Calculated properties

a single Zr adatom at an A step (with a square microfacet) of Al(111) by RPBE (remark: the same calculation in r2SCAN+rVV10 missed its lab check on metal adatoms; the adatom is metastable, as it's lower once it enters or rearranges the surface) -> adsorption energy at the step's foot, from the free atom (negative if bound) -5.024 eV
one Au adatom at the triangular-microfaceted B step of the Hf(0001) surface by PBEsol (remark: the same calculation in r2SCAN+rVV10 missed its lab check on metal adatoms) -> adsorption energy at the step's foot, from the free atom (negative if bound) -5.100 eV
single Zr adatom at a square-microfacet (A-type) step on the Pt(111) surface by PBEsol (remark: the same calculation in r2SCAN+rVV10 missed its lab check on metal adatoms; the adatom is metastable, as it's lower once it enters or rearranges the surface) -> adsorption energy at the step's foot, from the free atom (negative if bound) -9.986 eV
single Zn adatom at a square-microfacet (A-type) step on the Pd(111) surface by RPBE (remark: the same calculation in r2SCAN+rVV10 missed its lab check on metal adatoms; the slab's magnetism may be an artefact) -> adsorption energy at the step's foot, from the free atom (negative if bound) -1.996 eV
one Nb adatom at the triangular-microfaceted B step of the Ir(111) surface by PBEsol (remark: the same calculation in r2SCAN+rVV10 missed its lab check on metal adatoms) -> adsorption energy at the step's foot, from the free atom (negative if bound) -8.861 eV
a single Ru adatom at a B step (with a triangular microfacet) of Os(0001) by r²SCAN+rVV10 (remark: this method missed its lab check on metal adatoms; functionals disagree on its spin) -> adsorption energy at the step's foot, from the free atom (negative if bound) -6.149 eV
isolated Bi adatom at a close-packed step edge of Ta(110) by r²SCAN+rVV10 (remark: this method missed its lab check on metal adatoms; the slab's magnetism may be an artefact) -> adsorption energy at the step's foot, from the free atom (negative if bound) -4.998 eV
isolated Fe adatom at a close-packed step edge of Cu(100) by r²SCAN+rVV10 (remark: this method missed its lab check on metal adatoms) -> adsorption energy at the step's foot, from the free atom (negative if bound) -3.703 eV
a single Mn adatom at a B step (with a triangular microfacet) of Rh(111) by RPBE (remark: the same calculation in r2SCAN+rVV10 missed its lab check on metal adatoms) -> adsorption energy at the step's foot, from the free atom (negative if bound) -3.666 eV
a single Al adatom at an A step (with a square microfacet) of Ti(0001) by PBEsol (remark: the same calculation in r2SCAN+rVV10 missed its lab check on metal adatoms) -> adsorption energy at the step's foot, from the free atom (negative if bound) -4.473 eV
one Ti adatom at the triangular-microfaceted B step of the Ru(0001) surface by r²SCAN+rVV10 (remark: this method missed its lab check on metal adatoms; the slab's magnetism may be an artefact) -> adsorption energy at the step's foot, from the free atom (negative if bound) -6.206 eV
a single Bi adatom at an A step (with a square microfacet) of Au(111) by PBEsol (remark: the same calculation in r2SCAN+rVV10 missed its lab check on metal adatoms) -> adsorption energy at the step's foot, from the free atom (negative if bound) -4.015 eV